Formula, System, Theory, Remark, Relative electronic energy of the quartet state (doublet = 0) [eV]
gaseous MoO(acac), name: (acetylacetonato)oxomolybdenum, ωB97M-V//ωB97X-D3(BJ), a ground state's spin is unsure, 0.12
gaseous Ni(NMe2)2⁺, "doublet, cation of: bis(dimethylamido)nickel", PBE0-D3(BJ)//ωB97X-D3(BJ), a ground state's spin is unsure, 0.08
gaseous Ti(C5Me5)(OMe)⁻, "doublet, anion of: methoxo(pentamethylcyclopentadienyl)titanium", ωB97M-V//ωB97X-D3(BJ), a ground state's spin is unsure; more diffuse functions might bind the anion more, 0.23
gaseous FeI(CO)3, name: tricarbonyliodoiron, B2GP-PLYP-D3(BJ)//ωB97X-D3(BJ), a ground state's spin is unsure, 0.54
gaseous Rh(NMe2)⁻, "doublet, anion of: (dimethylamido)rhodium", ωB97M-V//ωB97X-D3(BJ), spin-contaminated, 0.16
gaseous ZrHCl⁻, "doublet, anion of: chlorohydridozirconium", ωB97M-V//ωB97X-D3(BJ), -, 0.28
gaseous MoCpCl(CO)⁺, "doublet, cation of: carbonylchloro(cyclopentadienyl)molybdenum", ωB97M-V//ωB97X-D3(BJ), a ground state's spin is unsure, 0.14
gaseous PtOF2⁺, "doublet, cation of: difluorooxoplatinum", r²SCAN-D4//ωB97X-D3(BJ), -, 0.46
gaseous Mo(CO)(PMe3)⁻, "doublet, anion of: carbonyl(trimethylphosphine)molybdenum", B2GP-PLYP-D3(BJ)//ωB97X-D3(BJ), a ground state's spin is unsure, 0.16
gaseous RhOCl2, name: dichlorooxorhodium, B2GP-PLYP-D3(BJ)//ωB97X-D3(BJ), -, 1.05
gaseous RhO(OH)⁺, "doublet, cation of: hydroxooxorhodium", PBE0-D3(BJ)//ωB97X-D3(BJ), -, 0.30
gaseous IrF(CO)⁺, "doublet, cation of: carbonylfluoroiridium", ωB97M-V//ωB97X-D3(BJ), -, 0.17
gaseous Co(CO), name: carbonylcobalt, PBE0-D3(BJ)//ωB97X-D3(BJ), -, 0.18
gaseous NiBr(NH2)⁺, "doublet, cation of: amidobromonickel", PBE0-D3(BJ)//ωB97X-D3(BJ), a ground state's spin is unsure, -0.03
gaseous TaOBr⁻, "doublet, anion of: bromooxotantalum", B2GP-PLYP-D3(BJ)//ωB97X-D3(BJ), -, 0.37
gaseous RhH⁻, "doublet, anion of: rhodium monohydride", PBE0-D3(BJ)//ωB97X-D3(BJ), -, 0.53